Simulation summary

PBEsol on HSE06 geometries gives Zn on Si's site in 3C-SiC in F-43m (3C polytype, charge -1, spin 1/2, about C3v symmetry) a sum of C atomic spin populations of 0.84 electrons, a sum of Si atomic spin populations of 0.08 electrons and a sum of Zn atomic spin populations of 0.08 electrons.
r²SCAN on HSE06 geometries predicts that a substitutional W impurity in cubic diamond (C) (charge +1, spin 1/2, about D2d symmetry) has a sum of C atomic spin populations of 0.32 electrons and a sum of W atomic spin populations of 0.68 electrons.